Computed values

At the PBEsol on HSE06 geometries level, an O vacancy with added 2 F (charge 0; 0.4 Å into the amorphous SiO2 from the interface; nearest its centre are F at 1.0 Å, F at 1.4 Å and Si at 2.1 Å) in a stack of SiO$_2$/Si(001) (model 2) (remark: atoms' shifts narrowly missed their lab check; one small model of the interface) shows an initial-state Si 2p binding-energy shift caused by the defect (one atom 2.1 Å from the defect's centre) of -0.14 eV, an initial-state Si 2p binding-energy shift caused by the defect (one atom 2.2 Å from the defect's centre) of 0.10 eV, an initial-state O 1s binding-energy shift caused by the defect (one atom 2.4 Å from the defect's centre) of 0.07 eV, an initial-state O 1s binding-energy shift caused by the defect (one atom 3.0 Å from the defect's centre) of 0.09 eV, an initial-state Si 2p binding-energy shift caused by the defect (one atom 3.4 Å from the defect's centre) of 0.02 eV and an initial-state O 1s binding-energy shift caused by the defect (one atom 3.5 Å from the defect's centre) of 0.22 eV.
At the HSE06-D3(BJ)//r2SCAN+rVV10 level, the ligand transfer F* + SOCl2 → Cl* + SOFCl, which hands Cl to a top In atom (originally bonded to 3 O and 3 F) on F-terminated bixbyite In$_2$O$_3$(111) (3.4 F nm⁻²) (surface unit cell of 1.78 nm²) (remark: r2SCAN+rVV10 missed its lab check on barriers; a higher saddle may lie on the way; the barrier may be largely the molecule's release from another site; the product has a lower form) shows an overall barrier (largest rise from any state to a later one, desorption included) of 1.80 eV.
At the r2SCAN-D4//ωB97X-D3(BJ) level, the gas-phase ion-pair formation e⁻ + V(OMe)4 → V(OMe)3⁺ + OCH3⁻ + e⁻ (remark: not checked against measurements) shows a thermochemical threshold energy at 0 K of 8.53 eV.
At the harmonic transition-state theory on r2SCAN+rVV10//rev-vdW-DF2 level, the reaction CH3N(C)CH2CH2N(C)CH3* → CH3N(C)CH2CH2N(C)CH2* + H* on Al/Co-terminated CoAl(110) (remark: the same calculation in rev-vdW-DF2 missed its lab check on barriers; the slab's lower magnetic state isn't used) shows a log10 of the forward rate constant in s⁻¹ (200 °C) of 1.1, a log10 of the forward rate constant in s⁻¹ (300 °C) of 3.1, a log10 of the forward rate constant in s⁻¹ (400 °C) of 4.6 and a log10 of the backward rate constant in s⁻¹ (300 °C, per site at unit coverages) of 4.4.